r2SCAN gives an O atom (bonded to 1 In and 2 Ga; to 1 In and 3 Ga without the defect; 2.90 Å from the defect) at an O vacancy holding two H (charge 0; as two H on metals; the missing O was bonded to 1 In, 1 Ga and 1 Zn; nearest metals Ga at 1.7 Å, Zn at 2.1 Å, In at 2.3 Å, Ga at 3.3 Å and Ga at 3.7 Å) in amorphous In-Ga-Zn oxide (In:Ga:Zn = 1:4:1) (remark: such values missed their lab check; a learned potential made the glass) a ¹⁷O quadrupolar coupling constant C_Q of 3.10 MHz and an asymmetry parameter η of the electric field gradient tensor of 0.35.
LAK on r²SCAN geometries gives an O atom (bonded to 2 In and 1 Zn at 1.97 to 2.11 Å) in a-InGaZnO (In:Ga:Zn = 2:3:1) (pristine, quenched model 7) (remark: such values missed their lab check; a learned potential made the glass) a ¹⁷O quadrupolar coupling constant C_Q of 3.43 MHz.